compound	space group	system	method	result
monoclinic Mg2TiCN4	Cm	-	r²SCAN+rVV10	calculated band gap 1.63 eV
monoclinic V2OCl4	P21/m	-	r²SCAN+U+rVV10	cell volume per atom 20.0 Å³/atom
orthorhombic Cr3BC	Pnma	no spin	r2SCAN	cell volume per atom 9.1 Å³/atom
triclinic Ti8RuCu2Te (titanium ruthenium copper telluride)	P-1	-	HSE06+D3	cell volume per atom 15.0 Å³/atom
monoclinic V3CoNi2Si3 (vanadium cobalt nickel silicide)	P21/c	(1 1 -1) slab	r2SCAN	work function Φ 4.51 eV
monoclinic W6Ge (tungsten germanide)	C2/m	-	r2SCAN	ΔE_f 0.10 eV per atom
orthorhombic Sr5Bi6NiO12Br6	Amm2	-	r²SCAN+rVV10	incompressibility 49 GPa
hexagonal HfNbSe4 (hafnium niobium selenide)	P63/mmc	-	r²SCAN+rVV10	density ρ 6.87 g/cc; energy above the convex hull of competing phases 38 meV/atom; cohesion energy 5.28 eV per atom; density of states at the Fermi level 0.27 per eV per atom
monoclinic Ba4Ca2In4NOF25	Pm	-	r2SCAN	magnetic moment per atom 0.00 μ_B/atom
tetragonal Ni-Cu-Au compound Ni2Cu3Au4	I4/mmm	double counting: fixed, bands: pbesol, kelvin: 600	PBEsol+DMFT at 600 K with a fixed double counting, paramagnetic	charge gap of the paramagnetic DMFT solution 0.0 eV; mass enhancement m*/m from DFT+DMFT 1.78; γ per formula unit (DMFT) 24.6 mJ/(mol K²); DMFT long-time local moment along one axis in the paramagnetic state, maximum over sites 0.32 μ_B; largest instantaneous local magnetic moment along one axis from DMFT 1.02 μ_B
monoclinic Nb-Sn-Bi compound NbSn2Bi	C2	-	r²SCAN+rVV10	ΔE_f -0.08 eV per atom
HfNiSi	Pnma	double counting: fixed, bands: pbesol, kelvin: 600	PBEsol+DMFT at 600 K with a fixed double counting, paramagnetic	charge gap of the paramagnetic DMFT solution 0.0 eV; mass enhancement m*/m from DFT+DMFT 1.15; γ per formula unit (DMFT) 1.2 mJ/(mol K²); DMFT long-time local moment along one axis in the paramagnetic state, maximum over sites 0.02 μ_B; largest instantaneous local magnetic moment along one axis from DMFT 1.02 μ_B
tetragonal NbMoMn4InSn (1 1 2)	P4/mmm	-	r2SCAN	work function Φ 4.42 eV
Mn2Fe2Rh2AlB2	Cmmm	-	r2SCAN	cell volume per atom 11.1 Å³/atom
triclinic Ag2TaNbTe5 (silver tantalum niobium telluride)	P-1	-	r²SCAN+rVV10	cell volume per atom 25.6 Å³/atom
orthorhombic Mn-Ir-Ga compound Mn4Ir3Ga	Pmmm	-	r2SCAN	ΔE_f -0.39 eV per atom